{"compound": "GaAlNP", "space_group": "P3m1", "method": "LDA", "min. optical phonon freq. at Γ (imag. as negative) [cm-1]": 117.6}
{"compound": "GeSi7", "space_group": "Pmm2", "method": "Tersoff (force field)", "min. optical phonon freq. at Γ (imag. as negative) [cm-1]": 137.0}
{"compound": "calcium metastannate (CaSnO3)", "space_group": "Pm-3m", "system": "constrained to the CaTiO3 lattice", "method": "rigid-ion Morse (force field)", "min. optical phonon freq. at Γ (imag. as negative) [cm-1]": 121.3}
{"compound": "Hf3Zr3AlGe", "space_group": "R-3", "method": "SevenNet-l3i5 (machine-learned potential)", "min. optical phonon freq. at Γ (imag. as negative) [cm-1]": 70.80}
{"compound": "SrCaZrVO6", "space_group": "Pmmm", "method": "CHGNet 0.3.0 (machine-learned potential)", "min. optical phonon freq. at Γ (imag. as negative) [cm-1]": -190.1}
{"compound": "2H-GaCuO2", "space_group": "P6_3/mmc", "method": "PBEsol", "min. optical phonon freq. at Γ (imag. as negative) [cm-1]": 52.15, "⟨ε∞⟩": 6.046, "orientationally averaged refractive index in the long-wavelength limit": 2.459}
{"compound": "2H-gallium monophosphide", "method": "PBE", "min. optical phonon freq. at Γ (imag. as negative) [cm-1]": 74.72}
{"compound": "InAl3PSbAs2", "space_group": "Amm2", "method": "PET-OMat-S (machine-learned potential)", "min. optical phonon freq. at Γ (imag. as negative) [cm-1]": 32.43}
{"compound": "Sr2PbZrO6", "space_group": "Fm-3m", "system": "at 2.5 GPa", "method": "r2SCAN", "min. optical phonon freq. at Γ (imag. as negative) [cm-1]": -192.8}
{"compound": "beta-tritin tetranitride", "method": "PBE+D3(BJ)", "min. optical phonon freq. at Γ (imag. as negative) [cm-1]": -63.20}
{"compound": "ordered Hf0.5Zr0.5O2", "space_group": "P-4m2", "system": "+3.6% [001] uniaxial strain", "method": "PBEsol", "min. optical phonon freq. at Γ (imag. as negative) [cm-1]": 69.59, "⟨ε∞⟩": 5.284}
{"compound": "ZrTa2", "space_group": "I4/mmm", "system": "uniaxial strain ∥ [001]: +3%, transverse dimensions constant", "method": "PBEsol", "min. optical phonon freq. at Γ (imag. as negative) [cm-1]": 131.8}
{"compound": "TaMoPt2", "space_group": "Pmm2", "method": "EAM (force field)", "min. optical phonon freq. at Γ (imag. as negative) [cm-1]": -75.03}
{"compound": "TaVO5", "space_group": "Pmn2_1", "method": "PBE", "min. optical phonon freq. at Γ (imag. as negative) [cm-1]": 35.06}
{"compound": "wurtzite ZnO", "space_group": "P63mc", "system": "+3% biaxial strain in the (0001) plane, other dimensions held", "method": "WC", "min. optical phonon freq. at Γ (imag. as negative) [cm-1]": 123.1}
{"compound": "ordered TiSi0.5Ge0.5", "space_group": "P2/m", "system": "(001) in-plane biaxial strain of +3%", "method": "PBE", "min. optical phonon freq. at Γ (imag. as negative) [cm-1]": 56.03}